Calculated properties

HSE06 on r2SCAN geometries predicts that a Ga atom (neighbours O at 1.82, 1.83, 1.87 and 1.89 Å; nearest metal In at 3.01 Å; 2.6 Å from the defect) at interstitial H (charge +1; as a hydroxyl; nearest metals Zn at 2.4 Å, Zn at 2.5 Å, Zn at 2.6 Å, Ga at 2.6 Å and In at 2.6 Å) in amorphous InGaZnO4 (cooled at 270 K/ps) (remark: such values missed their lab check; a learned potential made the glass) has a C_Q (e²qQ/h) of ⁷¹Ga of -19.2 MHz and an EFG asymmetry parameter η of 0.77.